Computed values

Task: estimate the r²SCAN+rVV10 result for an anatase cell of 16 TiO2 units with 1 Gd and 1 Ta occupying Ti positions (lowest-energy configuration found, zero stress, space group P1) (remark: not checked against measurements).
Answer: Gd-site ECoN 5.8, max. Gd displacement from ideal site 0.02 Å, ⟨Ta–X⟩ bond length 1.976 Å, shortest bond distance involving tantalum 1.946 Å, Ta-site ECoN 5.9 and max. Ta displacement from ideal site 0.02 Å

Task: estimate the hybrid DFT (HSE06) result for interstitial Ti in GaAs (N↑ − N↓ equivalent to 2 μB at q = +2 and 3 μB at q = +1) (remark: such values missed their lab check).
Answer: PL band width W(0 K) for electron capture by the +2 state 0.11 eV and PL FWHM (0 K, hole capture, initial charge +1) 0.11 eV

Q: What does DFT (r2SCAN) give for the 12 non-hydroxyl O atoms (those within 4 Å of the defect) at interstitial H (charge -1; as a hydroxyl; nearest metals Zn at 2.3 Å, Ga at 2.6 Å, In at 2.7 Å, In at 2.7 Å and In at 2.8 Å) in amorphous 1:2:1 indium-gallium-zinc oxide (remark: not checked against measurements; a learned potential made the glass; metals trap two of the electrons, and in HSE06 such forms are almost never as stable as charge +1; includes a lasting rearrangement of the glass; without the cell's charged background, about 0.2 eV higher per unit of positive charge)?
A: The mean O 1s ΔBE (initial state, same atoms, defective minus defect-free) is 0.04 eV.

Task: estimate the DLPNO-CCSD(T)/CBS//B3LYP-D4 plus ωB97M-V/SMD solvation result for the Si(SiH3)3–Br + HF reaction in water (Si–Br cleavage, cluster model of Si following a halogen etch) (plus 3 explicit H2O, etchant conc. 1 M, proceeding associatively) (remark: this method missed its lab check; the change with temperature is unreliable).
Answer: log10 k (Eyring, per bond, k in s⁻¹, 80 °C, 1 M etchant) 5.0

Q: What does TASK on r²SCAN geometries give for ZnSe (F-43m) at 6.25% P occupancy of the Se site (1.4×10²¹ P atoms per cm³) (periodic neutral impurities, r2SCAN lattice of the undoped host, spin-orbit coupling neglected) (remark: the same calculation in HSE06 missed its lab check; the mass is rough, as the band is strongly mixed)?
A: The hole Drude effective mass is 0.704 mₑ and the plasma energy Ep without background dielectric screening is 1.64 eV.

Task: estimate the hybrid DFT (HSE06) result for a Ti dopant on a Hf site adjacent to interstitial H in hafnon (HfSiO4) (charge 0, spin 1/2, about C1 symmetry, nucleus: O with 1 Si at 1.61 Å, 1 Ti at 2.03 Å and 1 Hf at 2.20 Å, 2.03 Å from the atom with the most spin).
Answer: principal component of A(¹⁷O) with the smallest absolute value 0.53 MHz, intermediate-magnitude principal value of the ¹⁷O hyperfine tensor 7.84 MHz, ¹⁷O principal hyperfine coupling constant (largest in magnitude) 8.92 MHz and core-polarization contribution to the ¹⁷O isotropic hyperfine coupling constant 1.20 MHz

Task: estimate the harmonic transition-state theory on rev-vdW-DF2 result for CNH2(a) → NH2(a) + C(a) on the platinum (111) surface (remark: this method missed its lab check on barriers).
Answer: log10(k1/s⁻¹), forward step, T = 200 °C -9.2, log10(k1/s⁻¹), forward step, T = 300 °C -5.4, log10(k1/s⁻¹), forward step, T = 400 °C -2.8 and lg(k_rev/s⁻¹) at 300 °C, site-normalised, unit coverages 2.7

Task: estimate the hybrid DFT (HSE06) result for a B dopant on a Si site adjacent to a B dopant on a Si site in 3C-SiC in F-43m (3C polytype, charge -1, spin 1/2, about Cs symmetry, nucleus: C with 1 B at 1.65 Å and 3 Si at 1.90 to 1.91 Å, 3.14 Å from the atom with the most spin, mean of 2 alike).
Answer: principal ¹³C hyperfine coupling constant of smallest magnitude 5.89 MHz, principal ¹³C hyperfine coupling constant of intermediate magnitude 6.16 MHz, largest-magnitude principal value of the ¹³C hyperfine tensor 15.3 MHz and core spin-polarisation contribution to the ¹³C Fermi contact term -2.94 MHz

Q: What does DFT (r2SCAN) give for a Si dangling bond (backed by two Si and one O) near the interface of SiO2 on Si(001) (model 3) (0.7 Å into the Si from interface 2, total charge -1, reaction: Si-H + H in a bond of the channel → bare Si + H2) (remark: one path at one site in one model; the bonds that change differ from those named; more than one step, with one saddle converged; the products have a lower arrangement; the same calculation in HSE06 missed its lab check)?
A: The reverse barrier is 0.14 eV.

Q: What does DFT (LDA) give for a bilayer of α-In2Se3-type In2Te3 (fourfold side up) on α-In2Se3-type In2Te3 (fourfold side down) in AbBcA AcBbA stacking (registry given bottom first, anions in caps) (remark: not checked against measurements; a layer's own planes slip at some shifts, so it may keep its form only by symmetry)?
A: The energy referenced to the AbBcA BaCcB stacking order is 151.03 meV per unit cell and the spacing of the atomic planes bounding the van der Waals gap is 3.990 Å.

Q: What does DFT (r2SCAN) give for Bi on Si's site next to Pt on Si's site in diamond cubic Si in Fd-3m (net spin 1 μB at charge 0 and 0 μB at charge -1, in a metastable form at charge -1) (remark: the spin is unsure; this method missed its lab check)?
A: The acceptor ionization energy (-/0) is 0.67 eV and the E_CBM - E(-/0) is 0.10 eV.

Q: What does r²SCAN on r²SCAN+rVV10 geometries give for a C atom (in CH3; bonded to 3 H, and to Al of the surface) of the adsorbed product of the step AlMe2(OiPr) → AlMe(OiPr)* + Me* on clean Al(111) (adsorbed at an areal density of 0.91/nm²) (remark: the product may have lower forms)?
A: The ground-state QTAIM charge of C is -0.68 e, the net Bader charge of the core-ionized carbon atom, core-hole charge included is -1.34 e and the adsorbate's uptake of Bader electrons in response to core ionisation (overstates the charge transfer) is 0.49.

Task: estimate the rev-vdW-DF2 result for ring adsorbate cyclo[CHCHCHCHCHCHCHCH] on η2-CuAl(001) (Al/Cu-terminated, b < c < a).
Answer: d_min(C–Al), adsorbate C to surface Al 2.19 Å and d_max(C-C) within the adsorbate 1.45 Å

Q: What does PBEsol ΔSCF on r²SCAN+rVV10 geometries give for an O atom (in C5H14NOSn; bonded to H and Sn; donating an H bond to O) of the adsorbed product of the step O-Sn(iPr)(NMe2)2* + H2O → O-Sn(iPr)(NMe2)(OH)* + HNMe2 (earlier: Sn(iPr)(NMe2)3 binds at O-H and loses NMe2 as HNMe2) on a-InGaZnO4 functionalized with OH at 6.9 groups/nm² (adsorbed at an areal density of 0.86/nm²) (remark: its lab check passed, but had no case like this; one small patch, and a learned potential made the glass; the surface is metastable, as it has a lower form; the product may have lower forms)?
A: The O 1s binding energy (referenced to the vacuum level of the adsorbate-free surface, calibrated to one measured line) is 535.52 eV and the O 1s core-level shift with respect to the substrate line is 0.87 eV.

Q: What does PBE0-D3(BJ)/SMD//B3LYP-D4 give for the wet-etch step in which aqueous OH⁻ breaks the Si-Ge bond of the SiGe cluster model Si(GeH3)(OH)2-GeH3 (no further explicit waters, etchant at 1 mol/L, associative path) (remark: this method missed its lab check; with so few waters the barrier may be far off; ωB97M-V's barriers for Ge and SiGe are far above those from measured etch rates)?
A: The Gibbs free energy of activation ΔG‡ at 25 °C for the greatest climb from the reactants or any previously reached minimum is 60.5 kJ mol⁻¹ and the log10 k (Eyring, per bond, k in s⁻¹, 25 °C, 1 M etchant) is 2.2.

Task: estimate the r²SCAN-D4//ωB97X-D3(BJ) result for the gas-phase dissociative electron attachment e⁻ + Sc(NHMe)3 → Sc(NHMe)2⁻ + NHMe (remark: not checked against measurements).
Answer: reaction threshold energy from thermochemistry at 0 K 3.30 eV

Q: What does HISS give for a Hg dopant on a Sn site in cassiterite (SnO2) (N↑ − N↓ equivalent to 2 μB at q = 0 and 1 μB at q = -1) (remark: this method missed its lab check)?
A: The acceptor ionization energy (-/0) is 2.00 eV and the E_CBM - E(-/0) is 2.05 eV.

Q: What does r²SCAN+rVV10 give for the etch step (*Ge)2(*GeH)Si(OH) + HF(g) + H2O(g) → (*Ge)2SiF(OH) + *GeH2 + H2O(g) (HF breaking the Si-Ge dimer bond, with H2O as the proton's relay) on (100) surface of Si0.5Ge0.5 whose dimers each carry OH on silicon and H on germanium, on alternate sides of the row (at the silicon atom that originally has one 1.66 Å Si-O bond and 2.39, 2.39 and 2.46 Å Si-Ge bonds, losing the 2.46 Å bond, 1.22 nm² per cell) (remark: not checked against measurements; one random arrangement of the alloy)?
A: The total adsorption energy of the two co-adsorbed reactants (negative for exothermic adsorption) is -1.30 eV, the reaction energy ΔEr (free reactants → free products) is -1.44 eV, the overall reaction energy at the best site identified (reactants and products both separated) is -1.50 eV, the adsorbed product complex energy with respect to the isolated reactants is -1.72 eV and the energy required to desorb the volatile reaction product is 0.29 eV.

Q: What does r²SCAN+rVV10 give for (Mg, Si) co-doped layered hexagonal AlN with 16.7% Mg and 16.7% Si on the cation sites, layers held flat (in-plane lattice fixed to that of wurtzite (0001) at -1% biaxial strain, one Al32Mg8Si8N48 special quasirandom structure)?
A: The average AIM (Bader) charge of Al is 2.52 e, the average AIM (Bader) charge of Mg is 1.70 e, the average AIM (Bader) charge of Si is 3.18 e and the average AIM (Bader) charge of N is -2.49 e.

Q: What does r²SCAN on r²SCAN+rVV10 geometries give for intact adsorbed SiMe3(NHSiMe3) on F/a-HfO2 at 6.7 F atoms nm⁻² (adsorbed at an areal density of 0.84/nm²) (remark: one small patch, and a learned potential made the glass; the surface is metastable, as it has a lower form)?
A: The vacuum level with the adsorbate relative to that of the adsorbate-free surface is -0.88 eV.

Q: What does RPBE//rev-vdW-DF2 give for TiSi2(s) growth from the gas-phase reactants TiI4 + 3 SiH3CH3 with SiI4, 3 H2 and 3 CH4 as gaseous by-products (remark: this method missed its lab check, putting depositions too far uphill)?
A: The ΔEel for the reaction is -0.49 eV, the thermodynamic driving force as ΔG of reaction at 200 °C, each gas at 1 bar is -1.69 eV, the thermodynamic driving force as ΔG of reaction at 300 °C, each gas at 1 bar is -1.94 eV and the thermodynamic driving force as ΔG of reaction at 400 °C, each gas at 1 bar is -2.20 eV.

Task: estimate the ωB97M-V//ωB97X-D3(BJ) result for the gas-phase ligand exchange Ti(N(CH3)2)3Cp + AlCl3 → Ti(N(CH3)2)2CpCl + Al(N(CH3)2)Cl2 (remark: not checked against measurements).
Answer: enthalpy of reaction at 298 K -55.3 kJ mol⁻¹, reaction Gibbs energy ΔrG at 100 °C and 1 bar -56.6 kJ mol⁻¹, reaction Gibbs energy ΔrG at 200 °C and 1 bar -57.1 kJ mol⁻¹, reaction Gibbs energy ΔrG at 300 °C and 1 bar -57.7 kJ mol⁻¹ and reaction Gibbs energy ΔrG at 400 °C and 1 bar -58.3 kJ mol⁻¹

Q: What does harmonic transition-state theory on rev-vdW-DF2 give for the breakup of surface-bound Ir(CH2CHCH2)3 into adsorbed Ir(CH2CHCH2)2 and CH2CHCH2 fragments on the (111) face of iridium already carrying 3.7 NH per square nanometer (supercell area of 1.61 nm²) (remark: this method missed its lab check on clean surfaces' barriers; counts from the reactant's rearranged layer; the top may be too high, as its layer is in a higher form than the reactant's; the search may have missed a lower arrangement of the layer; any barrier to entering the layer is left out; DFT didn't follow the whole path; the saddle is mainly another motion than the bond's breaking; may be too fast, as any rise to the separated fragments isn't counted)?
A: The log10 of the probability of reaction per impinging gas molecule at 300 °C, provided the layer does not block it is -5.3.

Task: estimate the r²SCAN+rVV10 result for one N2 molecule in a-Zr2Al2O7 (deepest energy well in a single cell, centered 1.86 Å from the closest atom of the undisturbed matrix, with a closest contact of 2.28 Å between N and O) (remark: not checked against measurements; a learned potential made the glass; for the intact gas, which may also react with the glass).
Answer: E_sol (vs. free gas, < 0 if bound) 2.57 eV and zero-point energy correction to the solution energy 0.07 eV